Relaxed structures from a DFT study of Hf on Al's site next to Li on Al's site in AlN (P63mc)

They can include metastable forms and reference structures, such as a clean host or a free molecule. Learned potentials proposed many of the starting structures, and made any amorphous part.

A periodic cell (Al148HfLiN150, charge +1, net moment 2 μB), relaxed in r2SCAN:
300
Lattice="15.5355 0 0 -7.7677 13.4541 0 0 0 14.9367" pbc="T T T"
Al 3.109 1.797 0
Al 6.197 1.803 0.004
Al 9.26 1.831 0.035
Al 12.485 1.823 0.024
Al -1.542 4.493 0.002
Al 4.658 4.481 0
Al 7.758 4.491 0.003
Al 10.875 4.49 0.002
Al -3.108 7.176 -0.001
Al -0.001 7.161 0.002
Al 1.556 9.802 0.024
Al -1.558 9.863 0.002
Al -3.117 12.562 0.003
Al -0.063 12.591 0.035
N 0.023 1.822 1.896
N 3.111 1.798 1.899
N 6.204 1.799 1.903
N 9.282 1.833 1.914
N 12.43 1.793 1.912
N -1.554 4.487 1.902
N 1.555 4.484 1.898
N 4.659 4.479 1.899
N 7.762 4.487 1.901
N 10.872 4.486 1.903
N 3.094 7.141 1.896
N 6.224 7.143 1.897
N -3.108 7.176 1.9
N -0.002 7.174 1.902
N 9.321 7.175 1.9
N 4.652 9.703 1.85
N -4.661 9.867 1.9
N -1.556 9.867 1.903
N 1.554 9.865 1.912
N 7.761 9.87 1.896
N -6.181 12.565 1.897
N -3.112 12.561 1.901
N -0.053 12.571 1.914
N 6.351 12.646 1.85
N 2.934 12.657 1.901
Hf 4.625 11.68 2.314
Al 1.565 0.904 2.491
Al 4.656 0.899 2.494
Al 7.746 0.909 2.511
Al 10.828 0.954 2.496
Al 14.02 0.955 2.501
Al 0.007 3.603 2.495
Al 3.107 3.588 2.491
Al 6.209 3.59 2.494
Al 9.31 3.614 2.506
Al 12.427 3.601 2.499
Al -1.558 6.281 2.494
Al 1.544 6.264 2.495
Al 4.66 6.265 2.491
Al 7.774 6.27 2.496
Al 10.875 6.283 2.492
Al 3.075 8.907 2.501
Al 6.243 8.915 2.49
Al -3.111 8.966 2.492
Al -0.012 8.963 2.499
Al 9.325 8.967 2.488
Al -4.65 11.658 2.496
Al -1.582 11.656 2.506
Al 1.48 11.672 2.496
Al 7.829 11.663 2.49
N 1.552 0.898 4.391
N 4.658 0.897 4.393
N 7.763 0.899 4.404
N 10.868 0.914 4.398
N 13.982 0.902 4.392
N -0.001 3.591 4.393
N 3.105 3.589 4.391
N 6.212 3.59 4.393
N 9.318 3.596 4.4
N 12.427 3.591 4.395
N -1.556 6.28 4.391
N 1.55 6.278 4.393
N 4.658 6.279 4.391
N 7.767 6.28 4.394
N 10.874 6.281 4.39
N -3.11 8.969 4.39
N -0.004 8.968 4.395
N 3.102 8.966 4.392
N 6.213 8.967 4.385
N 9.318 8.971 4.387
N -4.662 11.66 4.394
N -1.563 11.659 4.4
N 1.535 11.658 4.398
N 4.655 11.663 4.4
N 7.768 11.662 4.385
Al 0.005 1.8 4.988
Al 3.106 1.796 4.982
Al 6.206 1.798 4.987
Al 9.312 1.805 4.994
Al 12.426 1.801 4.989
Al -1.553 4.488 4.984
Al 1.553 4.485 4.985
Al 4.658 4.484 4.982
Al 7.762 4.489 4.988
Al 10.873 4.491 4.986
Al -3.109 7.176 4.982
Al -0.003 7.173 4.984
Al 3.104 7.167 4.988
Al 6.213 7.171 4.985
Al 9.321 7.177 4.982
Al 4.659 9.847 4.993
Al -4.662 9.866 4.982
Al -1.56 9.864 4.986
Al 1.546 9.864 4.989
Al 7.768 9.866 4.982
Al -6.211 12.56 4.985
Al -3.113 12.559 4.988
Al -0.015 12.559 4.994
Al 3.079 12.573 4.985
Al 6.23 12.568 4.993
N -0.001 1.794 6.883
N 3.105 1.795 6.88
N 6.21 1.796 6.883
N 9.32 1.796 6.891
N 12.428 1.793 6.888
N -1.554 4.486 6.881
N 1.553 4.485 6.882
N 4.659 4.485 6.88
N 7.765 4.486 6.884
N 10.874 4.487 6.883
N -3.108 7.176 6.881
N -0.001 7.175 6.881
N 3.106 7.176 6.883
N 6.212 7.178 6.882
N 9.32 7.177 6.88
N -4.662 9.866 6.88
N -1.556 9.865 6.883
N 1.554 9.867 6.888
N 4.66 9.867 6.882
N 7.764 9.868 6.88
N -6.217 12.557 6.882
N -3.11 12.558 6.884
N -0.003 12.557 6.891
N 3.104 12.559 6.882
N 6.213 12.557 6.882
Al 1.554 0.898 7.471
Al 4.657 0.898 7.472
Al 7.762 0.9 7.47
Al 10.873 0.898 7.477
Al 13.984 0.898 7.476
Al -0.001 3.59 7.471
Al 3.106 3.588 7.471
Al 6.211 3.59 7.472
Al 9.32 3.593 7.472
Al 12.428 3.592 7.47
Al -1.556 6.279 7.471
Al 1.551 6.278 7.471
Al 4.66 6.277 7.471
Al 7.768 6.281 7.471
Al 10.874 6.281 7.471
Al -3.11 8.968 7.471
Al -0.004 8.967 7.47
Al 3.107 8.967 7.476
Al 6.214 8.969 7.477
Al 9.321 8.97 7.47
Al -4.663 11.659 7.471
Al -1.56 11.658 7.472
Al 1.552 11.661 7.477
Al 4.659 11.661 7.474
Al 7.767 11.66 7.477
N 1.555 0.897 9.368
N 4.66 0.897 9.37
N 7.764 0.899 9.368
N 10.875 0.892 9.383
N 13.984 0.893 9.374
N 0 3.588 9.369
N 3.107 3.587 9.369
N 6.213 3.588 9.37
N 9.322 3.59 9.369
N 12.428 3.59 9.368
N -1.555 6.279 9.37
N 1.553 6.278 9.369
N 4.661 6.277 9.368
N 7.768 6.279 9.368
N 10.875 6.279 9.37
N -3.108 8.969 9.37
N -0.003 8.967 9.368
N 3.112 8.969 9.374
N 6.212 8.971 9.375
N 9.321 8.969 9.368
N -4.661 11.659 9.368
N -1.556 11.658 9.369
N 1.558 11.662 9.383
N 4.661 11.66 9.376
N 7.765 11.661 9.375
Al 9.315 1.798 9.946
Al 12.435 1.799 9.946
Al 1.552 9.858 9.946
Al -0.007 12.56 9.946
Al 0.005 1.795 9.956
Al 3.107 1.795 9.958
Al 6.21 1.796 9.958
Al -1.552 4.486 9.956
Al 1.554 4.484 9.956
Al 4.66 4.484 9.958
Al 7.766 4.486 9.956
Al 10.875 4.487 9.957
Al -3.108 7.176 9.958
Al -0.001 7.173 9.956
Al 3.108 7.171 9.956
Al 6.214 7.173 9.955
Al 9.322 7.176 9.957
Al -4.661 9.865 9.957
Al -1.556 9.864 9.957
Al 4.662 9.868 9.974
Al 7.77 9.865 9.958
Al -6.212 12.558 9.955
Al -3.11 12.558 9.956
Al 3.116 12.552 9.97
Al 6.213 12.554 9.974
N 9.313 1.796 11.847
N 12.436 1.8 11.845
N 1.552 9.856 11.845
N -0.006 12.563 11.847
N 0.006 1.797 11.854
N 3.109 1.795 11.857
N 6.213 1.794 11.859
N -1.552 4.485 11.857
N 1.555 4.483 11.855
N 4.661 4.482 11.857
N 7.767 4.483 11.855
N 10.876 4.483 11.858
N -3.106 7.175 11.859
N 0 7.173 11.857
N 3.108 7.168 11.854
N 6.216 7.167 11.852
N 9.323 7.174 11.857
N -4.658 9.865 11.857
N -1.552 9.866 11.858
N 4.661 9.867 11.879
N 7.773 9.863 11.855
N -6.207 12.559 11.852
N -3.106 12.558 11.855
N 3.118 12.551 11.902
N 6.214 12.556 11.879
Al 1.558 0.897 12.443
Al 4.659 0.897 12.444
Al 7.763 0.9 12.442
Al 10.877 0.909 12.387
Al 13.99 0.906 12.434
Al 0.003 3.59 12.442
Al 3.108 3.587 12.444
Al 6.213 3.589 12.444
Al 9.32 3.591 12.439
Al 12.431 3.593 12.441
Al -1.554 6.278 12.443
Al 1.553 6.274 12.442
Al 4.663 6.274 12.443
Al 7.771 6.276 12.441
Al 10.876 6.279 12.446
Al -3.107 8.968 12.446
Al -0.003 8.964 12.441
Al 3.103 8.958 12.434
Al 6.226 8.958 12.438
Al 9.326 8.966 12.446
Al -4.657 11.659 12.441
Al -1.558 11.659 12.439
Al 1.544 11.652 12.387
Al 7.783 11.655 12.438
Al 4.678 11.65 12.53
N 1.561 0.898 14.345
N 4.659 0.897 14.347
N 7.758 0.902 14.35
N 13.998 0.916 14.333
N 10.868 1.133 14.281
N 0.003 3.593 14.343
N 3.108 3.587 14.346
N 6.213 3.588 14.347
N 9.317 3.6 14.342
N 12.435 3.601 14.346
N -1.555 6.279 14.345
N 1.55 6.273 14.343
N 4.663 6.271 14.345
N 7.777 6.27 14.341
N 10.877 6.277 14.347
N 3.098 8.946 14.333
N 6.244 8.93 14.333
N -3.105 8.967 14.347
N -0.008 8.957 14.346
N 9.33 8.964 14.347
N 1.345 11.548 14.281
N -4.649 11.656 14.341
N -1.567 11.657 14.342
N 7.816 11.653 14.333
N 4.761 11.602 14.425
Al 0.02 1.805 14.932
Al 1.557 4.483 14.935
Al 3.107 7.152 14.932
Al 6.224 7.152 14.933
Al 9.324 7.173 14.935
Al 4.679 9.806 14.873
Al -4.657 9.864 14.935
Al 7.776 9.861 14.923
Li 3.121 12.549 14.85
Al -6.19 12.56 14.933
Al 6.276 12.571 14.873

A periodic cell (Al148HfLiN150, net moment 1 μB), relaxed in r2SCAN:
300
Lattice="15.5355 0 0 -7.7677 13.4541 0 0 0 14.9367" pbc="T T T"
Al 3.109 1.798 0
Al 6.211 1.805 0.001
Al -1.55 4.489 0
Al 4.66 4.48 0
Al 7.766 4.487 0
Al -3.107 7.176 -0.001
Al -0.001 7.164 0.002
Al 1.564 9.811 0.026
Al -1.553 9.869 0.002
Al -3.111 12.565 0.001
Al -0.046 12.601 0.028
N 6.359 12.653 1.85
N 0.025 1.826 1.896
N 3.112 1.798 1.9
N 6.206 1.799 1.902
N 9.289 1.829 1.903
N 12.429 1.796 1.904
N -1.551 4.49 1.903
N 1.555 4.483 1.899
N 4.658 4.478 1.9
N 7.761 4.487 1.902
N 10.873 4.49 1.9
N 3.092 7.135 1.899
N 6.225 7.138 1.899
N -3.107 7.178 1.9
N -0.002 7.173 1.903
N 9.32 7.177 1.901
N 4.65 9.683 1.853
N -4.66 9.868 1.901
N -1.556 9.867 1.904
N 1.553 9.857 1.915
N 7.76 9.87 1.898
N -6.178 12.566 1.898
N -3.109 12.561 1.901
N -0.045 12.567 1.912
N 2.955 12.624 1.97
Hf 4.639 11.665 2.317
Al 1.562 0.906 2.488
Al 4.66 0.9 2.491
Al 7.76 0.911 2.496
Al 10.833 0.943 2.477
Al 14.012 0.961 2.487
Al 0.005 3.603 2.493
Al 3.107 3.587 2.491
Al 6.213 3.588 2.491
Al 9.313 3.603 2.49
Al 12.426 3.594 2.485
Al -1.559 6.279 2.492
Al 1.542 6.262 2.495
Al 4.66 6.263 2.49
Al 7.776 6.266 2.494
Al 10.875 6.28 2.488
Al 3.074 8.902 2.502
Al 6.242 8.909 2.49
Al -3.11 8.967 2.491
Al -0.012 8.962 2.499
Al 9.324 8.968 2.487
Al -4.647 11.66 2.494
Al -1.574 11.659 2.501
Al 1.488 11.665 2.506
Al 7.828 11.668 2.487
N 1.552 0.898 4.39
N 4.658 0.897 4.392
N 7.763 0.898 4.397
N 10.869 0.916 4.394
N 13.984 0.902 4.387
N -0.001 3.591 4.393
N 3.105 3.588 4.391
N 6.212 3.589 4.392
N 9.318 3.596 4.393
N 12.428 3.593 4.388
N -1.556 6.28 4.391
N 1.549 6.276 4.395
N 4.659 6.278 4.392
N 7.768 6.28 4.394
N 10.874 6.282 4.389
N -3.11 8.969 4.391
N -0.005 8.966 4.396
N 3.102 8.963 4.396
N 6.215 8.964 4.387
N 9.319 8.971 4.388
N 1.527 11.65 4.409
N -4.661 11.66 4.394
N -1.564 11.658 4.399
N 4.665 11.655 4.41
N 7.772 11.662 4.385
Al 0.002 1.799 4.983
Al 3.106 1.795 4.981
Al 6.21 1.796 4.982
Al 9.316 1.803 4.983
Al 12.424 1.8 4.978
Al -1.556 4.487 4.98
Al 1.552 4.483 4.985
Al 4.659 4.483 4.982
Al 7.766 4.486 4.983
Al 10.873 4.488 4.978
Al -3.11 7.176 4.981
Al -0.005 7.172 4.985
Al 3.104 7.166 4.989
Al 6.215 7.169 4.986
Al 9.322 7.176 4.98
Al 4.66 9.845 4.995
Al -4.662 9.866 4.981
Al -1.559 9.865 4.985
Al 1.545 9.862 4.993
Al 7.768 9.866 4.981
Al -6.21 12.56 4.984
Al -3.112 12.56 4.986
Al -0.014 12.56 4.993
Al 3.081 12.571 4.966
Al 6.23 12.569 4.99
N -0.001 1.794 6.881
N 3.105 1.794 6.879
N 6.21 1.796 6.879
N 9.318 1.797 6.881
N 12.429 1.794 6.879
N -1.555 4.486 6.879
N 1.553 4.484 6.882
N 4.659 4.485 6.88
N 7.765 4.486 6.881
N 10.874 4.487 6.877
N -3.109 7.176 6.88
N -0.002 7.175 6.882
N 3.106 7.174 6.885
N 6.213 7.177 6.883
N 9.321 7.177 6.879
N -4.662 9.866 6.88
N -1.556 9.866 6.883
N 1.553 9.864 6.891
N 4.66 9.864 6.884
N 7.765 9.868 6.881
N -6.217 12.557 6.882
N -3.111 12.559 6.883
N -0.005 12.558 6.889
N 3.104 12.558 6.87
N 6.215 12.558 6.88
Al 1.553 0.898 7.471
Al 4.659 0.899 7.471
Al 7.765 0.902 7.469
Al 10.873 0.897 7.468
Al 13.98 0.899 7.475
Al -0.003 3.589 7.47
Al 3.106 3.588 7.471
Al 6.213 3.589 7.47
Al 9.321 3.59 7.469
Al 12.426 3.589 7.468
Al -1.556 6.278 7.471
Al 1.551 6.277 7.472
Al 4.66 6.277 7.472
Al 7.768 6.279 7.47
Al 10.874 6.278 7.47
Al -3.11 8.969 7.472
Al -0.004 8.968 7.472
Al 3.107 8.967 7.478
Al 6.214 8.97 7.479
Al 9.32 8.97 7.47
Al -4.663 11.66 7.471
Al -1.558 11.66 7.472
Al 1.554 11.664 7.472
Al 4.656 11.663 7.469
Al 7.766 11.661 7.477
N 1.554 0.898 9.367
N 4.66 0.898 9.369
N 7.764 0.901 9.363
N 10.875 0.893 9.366
N 13.982 0.893 9.371
N -0.002 3.588 9.367
N 3.107 3.588 9.369
N 6.213 3.589 9.368
N 9.322 3.59 9.364
N 12.427 3.59 9.364
N -1.555 6.279 9.369
N 1.552 6.279 9.37
N 4.661 6.277 9.368
N 7.768 6.279 9.367
N 10.875 6.279 9.369
N -3.108 8.969 9.37
N -0.003 8.968 9.368
N 3.112 8.969 9.375
N 6.212 8.971 9.376
N 9.321 8.97 9.368
N -4.661 11.66 9.369
N -1.556 11.659 9.369
N 1.559 11.664 9.376
N 4.661 11.661 9.369
N 7.765 11.662 9.376
Al 1.553 9.864 9.948
Al -0.003 12.563 9.946
Al -0.001 1.794 9.957
Al 3.107 1.794 9.959
Al 6.214 1.796 9.959
Al 9.321 1.795 9.956
Al 12.426 1.796 9.957
Al -1.556 4.484 9.959
Al 1.552 4.484 9.957
Al 4.661 4.483 9.959
Al 7.769 4.484 9.957
Al 10.875 4.483 9.96
Al -3.108 7.175 9.96
Al -0.002 7.174 9.959
Al 3.108 7.172 9.958
Al 6.214 7.173 9.957
Al 9.322 7.175 9.959
Al -4.661 9.866 9.959
Al -1.555 9.866 9.959
Al 4.661 9.874 9.977
Al 7.769 9.866 9.96
Al -6.214 12.559 9.957
Al -3.108 12.559 9.957
Al 3.117 12.561 9.978
Al 6.208 12.556 9.976
N 9.312 1.797 11.842
N 12.433 1.8 11.843
N 1.552 9.86 11.843
N -0.006 12.565 11.842
N 0.005 1.797 11.853
N 3.108 1.795 11.858
N 6.212 1.796 11.857
N -1.553 4.487 11.856
N 1.554 4.484 11.855
N 4.66 4.483 11.857
N 7.767 4.484 11.853
N 10.875 4.485 11.858
N -3.107 7.177 11.859
N 0 7.176 11.858
N 3.107 7.169 11.855
N 6.215 7.169 11.852
N 9.323 7.175 11.858
N -4.658 9.866 11.858
N -1.552 9.868 11.86
N 4.661 9.869 11.88
N 7.773 9.864 11.856
N -6.208 12.56 11.853
N -3.105 12.559 11.856
N 3.12 12.556 11.887
N 6.211 12.556 11.88
Al 1.554 0.899 12.445
Al 4.662 0.899 12.446
Al 7.771 0.904 12.445
Al 13.978 0.909 12.439
Al -0.001 3.59 12.444
Al 3.107 3.588 12.445
Al 6.216 3.589 12.446
Al -1.554 6.277 12.447
Al 1.552 6.275 12.444
Al 4.663 6.275 12.444
Al 7.771 6.274 12.445
Al 10.876 6.276 12.449
Al -3.105 8.969 12.448
Al 0.001 8.969 12.443
Al 3.103 8.962 12.435
Al 6.223 8.961 12.441
Al 9.325 8.967 12.448
Al -4.657 11.661 12.444
Al -1.551 11.664 12.441
Al 1.554 11.665 12.391
Al 7.778 11.659 12.441
Al 10.872 0.915 12.481
Al 9.321 3.584 12.451
Al 12.428 3.585 12.453
Al 4.663 11.66 12.543
N 1.559 0.901 14.347
N 4.661 0.9 14.348
N 7.759 0.91 14.347
N 13.992 0.92 14.333
N 10.863 1.033 14.31
N 0.004 3.596 14.343
N 3.107 3.588 14.346
N 6.211 3.592 14.346
N 9.306 3.614 14.346
N -1.552 6.284 14.347
N 1.55 6.273 14.344
N 4.662 6.271 14.346
N 7.774 6.274 14.343
N 10.878 6.282 14.348
N 3.099 8.941 14.334
N 6.246 8.926 14.334
N -3.103 8.971 14.349
N -0.003 8.961 14.348
N 9.33 8.967 14.349
N 1.349 11.546 14.276
N -4.647 11.659 14.343
N -1.562 11.662 14.344
N 7.816 11.655 14.335
N 12.442 3.61 14.351
N 4.767 11.587 14.436
Al 0.005 1.806 14.93
Al 9.334 1.808 14.929
Al 12.408 1.794 14.923
Al 1.554 4.482 14.935
Al 10.873 4.482 14.93
Al 3.107 7.152 14.933
Al 6.225 7.151 14.934
Al 9.323 7.172 14.934
Al 4.68 9.802 14.877
Al -4.656 9.867 14.935
Al 7.772 9.864 14.923
Al -6.191 12.562 14.933
Al 6.268 12.578 14.873
Li 3.165 12.657 14.907

A periodic cell (Al148HfLiN150, charge -1), relaxed in r2SCAN:
300
Lattice="15.5355 0 0 -7.7677 13.4541 0 0 0 14.9367" pbc="T T T"
Al -0.007 1.79 -0.001
Al 3.101 1.797 0
Al -1.553 4.482 0
Al 1.553 4.479 0
Al 4.658 4.484 -0.001
Al 7.763 4.49 0.001
Al 6.216 7.169 0.001
Al -6.216 12.56 0
N 0.007 1.798 1.902
N 3.1 1.799 1.902
N 6.184 1.83 1.899
N 9.312 1.804 1.908
N 12.458 1.83 1.903
N -1.547 4.487 1.903
N 1.554 4.477 1.902
N 4.656 4.483 1.901
N 7.762 4.491 1.906
N 10.876 4.49 1.902
N -0.012 7.137 1.9
N 3.123 7.132 1.899
N -3.105 7.177 1.902
N 6.217 7.168 1.906
N 9.322 7.177 1.901
N 1.567 9.675 1.851
N -4.659 9.868 1.902
N -1.544 9.872 1.899
N 4.665 9.854 1.908
N 7.773 9.865 1.902
N -6.209 12.562 1.903
N -3.147 12.567 1.9
N 6.26 12.565 1.903
N -0.159 12.665 1.851
N 3.243 12.636 2.017
Hf 1.57 11.67 2.285
Al 1.551 0.898 2.489
Al 4.649 0.906 2.488
Al 10.909 0.949 2.478
Al 13.985 0.899 2.482
Al 7.734 0.966 2.488
Al -0.001 3.585 2.489
Al 3.105 3.587 2.49
Al 6.207 3.606 2.494
Al 9.321 3.596 2.486
Al 12.436 3.6 2.488
Al -1.562 6.265 2.494
Al 1.556 6.265 2.488
Al 4.672 6.264 2.494
Al 7.771 6.281 2.492
Al 10.874 6.28 2.487
Al -0.022 8.911 2.487
Al 3.15 8.907 2.488
Al -3.108 8.969 2.486
Al 6.221 8.966 2.486
Al 9.322 8.969 2.487
Al -4.677 11.661 2.494
Al -1.616 11.671 2.487
Al 4.723 11.665 2.478
Al 7.782 11.661 2.488
N 1.555 0.898 4.392
N 4.66 0.899 4.392
N 7.763 0.905 4.389
N 10.878 0.927 4.399
N 13.985 0.899 4.391
N 0.001 3.59 4.392
N 3.108 3.589 4.392
N 6.213 3.593 4.395
N 9.32 3.597 4.39
N 12.431 3.599 4.393
N -1.555 6.28 4.395
N 1.554 6.277 4.392
N 4.664 6.276 4.395
N 7.771 6.281 4.393
N 10.876 6.283 4.39
N -3.105 8.971 4.388
N -0.003 8.962 4.386
N 3.111 8.962 4.389
N 6.221 8.964 4.39
N 9.325 8.969 4.39
N 4.688 11.649 4.399
N -4.66 11.659 4.395
N -1.561 11.662 4.386
N 1.54 11.653 4.397
N 7.779 11.658 4.393
Al 3.128 12.57 4.939
Al -0.001 1.794 4.977
Al 3.105 1.795 4.98
Al 6.21 1.799 4.984
Al 9.324 1.802 4.98
Al 12.433 1.803 4.98
Al -1.553 4.486 4.982
Al 1.553 4.483 4.98
Al 4.66 4.485 4.985
Al 7.769 4.489 4.981
Al 10.876 4.488 4.978
Al -3.108 7.177 4.98
Al 0 7.17 4.984
Al 3.11 7.17 4.984
Al 6.218 7.175 4.981
Al 9.323 7.177 4.98
Al 1.555 9.85 4.984
Al -4.66 9.866 4.98
Al -1.553 9.867 4.98
Al 4.669 9.865 4.98
Al 7.771 9.866 4.978
Al -6.213 12.558 4.982
Al -3.112 12.56 4.984
Al -0.014 12.567 4.984
Al 6.224 12.558 4.98
N 0.003 1.796 6.877
N 3.107 1.795 6.88
N 6.213 1.795 6.882
N 9.318 1.796 6.88
N 12.431 1.797 6.879
N -1.552 4.487 6.881
N 1.554 4.485 6.88
N 4.66 4.485 6.883
N 7.767 4.487 6.88
N 10.875 4.487 6.878
N -3.107 7.177 6.88
N 0.001 7.177 6.883
N 3.107 7.175 6.882
N 6.215 7.175 6.88
N 9.322 7.177 6.88
N -4.659 9.866 6.88
N -1.551 9.868 6.88
N 1.554 9.865 6.877
N 4.66 9.863 6.88
N 7.77 9.866 6.878
N -6.212 12.558 6.881
N -3.106 12.557 6.883
N -0.002 12.559 6.877
N 3.108 12.558 6.854
N 6.218 12.559 6.879
Al 1.552 0.898 7.47
Al 4.66 0.898 7.471
Al 7.769 0.897 7.475
Al 10.876 0.892 7.463
Al 13.983 0.898 7.467
Al 0 3.587 7.47
Al 3.106 3.588 7.471
Al 6.216 3.589 7.471
Al 9.322 3.588 7.469
Al 12.428 3.588 7.47
Al -1.554 6.279 7.471
Al 1.554 6.278 7.471
Al 4.662 6.28 7.471
Al 7.769 6.28 7.471
Al 10.875 6.278 7.471
Al -3.106 8.97 7.471
Al 0.003 8.972 7.477
Al 3.108 8.971 7.475
Al 6.215 8.971 7.469
Al 9.321 8.97 7.471
Al -4.661 11.66 7.471
Al -1.55 11.662 7.477
Al 1.561 11.665 7.465
Al 4.657 11.664 7.463
Al 7.767 11.66 7.47
N 1.553 0.897 9.367
N 4.659 0.898 9.367
N 7.766 0.893 9.371
N 10.874 0.89 9.361
N 13.984 0.898 9.359
N 0 3.588 9.367
N 3.106 3.588 9.369
N 6.214 3.588 9.368
N 9.321 3.589 9.364
N 12.427 3.589 9.365
N -1.555 6.279 9.368
N 1.553 6.277 9.367
N 4.661 6.279 9.368
N 7.768 6.279 9.369
N 10.874 6.279 9.37
N -3.107 8.97 9.369
N 0.003 8.972 9.376
N 3.102 8.971 9.371
N 6.215 8.97 9.364
N 9.321 8.97 9.37
N -4.661 11.66 9.368
N -1.55 11.662 9.376
N 1.555 11.661 9.365
N 4.654 11.664 9.361
N 7.767 11.659 9.365
Al -0.004 1.792 9.961
Al 3.105 1.793 9.96
Al 6.215 1.793 9.958
Al 9.326 1.792 9.959
Al 12.426 1.789 9.958
Al -1.556 4.482 9.959
Al 1.551 4.483 9.96
Al 4.661 4.485 9.958
Al 7.77 4.484 9.961
Al 10.874 4.481 9.963
Al -3.108 7.175 9.961
Al 0 7.174 9.958
Al 3.107 7.177 9.958
Al 6.214 7.179 9.961
Al 9.321 7.176 9.962
Al -4.662 9.867 9.961
Al -1.554 9.867 9.962
Al 1.556 9.878 9.98
Al 4.661 9.872 9.959
Al 7.764 9.868 9.963
Al -6.219 12.557 9.959
Al -3.108 12.559 9.958
Al 0.011 12.554 9.98
Al 3.104 12.556 9.991
Al 6.209 12.558 9.958
N 9.315 1.799 11.842
N 12.435 1.795 11.842
N 4.662 9.859 11.842
N 6.218 12.563 11.842
N 0.001 1.795 11.857
N 3.104 1.794 11.857
N 6.207 1.797 11.853
N -1.554 4.483 11.854
N 1.552 4.483 11.857
N 4.658 4.484 11.855
N 7.767 4.486 11.856
N 10.874 4.484 11.86
N -3.109 7.175 11.859
N -0.002 7.169 11.853
N 3.106 7.168 11.853
N 6.215 7.175 11.856
N 9.321 7.176 11.86
N -4.663 9.866 11.859
N -1.559 9.864 11.857
N 1.553 9.871 11.883
N 7.766 9.867 11.86
N -6.216 12.558 11.854
N -3.114 12.56 11.853
N 0.004 12.555 11.883
N 3.098 12.552 11.885
Al 1.549 0.896 12.448
Al 4.658 0.898 12.447
Al 7.772 0.909 12.441
Al -0.004 3.585 12.448
Al 3.106 3.587 12.447
Al 6.214 3.59 12.445
Al -1.556 6.273 12.447
Al 1.553 6.277 12.447
Al 4.662 6.278 12.445
Al -0.005 8.963 12.443
Al 3.119 8.968 12.441
Al -4.667 11.662 12.447
Al -1.562 11.66 12.443
Al 10.876 0.902 12.495
Al 13.974 0.893 12.451
Al 9.321 3.581 12.457
Al 12.427 3.577 12.455
Al 7.766 6.278 12.45
Al 10.873 6.274 12.452
Al -3.111 8.968 12.451
Al 6.208 8.973 12.457
Al 9.316 8.971 12.452
Al 4.665 11.659 12.495
Al 7.758 11.665 12.455
Al 1.564 11.666 12.561
N 1.555 0.9 14.348
N 4.653 0.902 14.348
N 7.75 0.925 14.333
N 13.989 0.901 14.348
N 10.873 1.038 14.317
N 0.003 3.588 14.348
N 3.106 3.588 14.347
N 6.207 3.597 14.344
N 12.444 3.611 14.348
N -1.559 6.271 14.344
N 1.554 6.27 14.348
N 4.664 6.269 14.344
N 7.767 6.279 14.349
N 10.873 6.28 14.35
N -0.03 8.924 14.335
N 3.123 8.941 14.333
N 9.321 8.968 14.35
N 4.782 11.589 14.317
N -4.67 11.66 14.344
N -1.608 11.657 14.335
N 7.795 11.662 14.348
N 9.302 3.613 14.353
N 6.226 8.941 14.353
N -3.113 8.966 14.351
N 1.429 11.589 14.455
Al 6.207 1.807 14.931
Al 9.342 1.792 14.923
Al 12.411 1.791 14.925
Al 10.875 4.477 14.93
Al -3.109 7.171 14.934
Al -0.009 7.151 14.934
Al 3.115 7.163 14.931
Al 9.319 7.175 14.935
Al 1.545 9.803 14.873
Al -4.666 9.868 14.934
Al -1.554 9.866 14.923
Al 4.669 9.886 14.923
Al 7.76 9.871 14.93
Al 6.202 12.544 14.925
Al -3.133 12.562 14.934
Al -0.06 12.583 14.873
Li 3.173 12.596 14.88
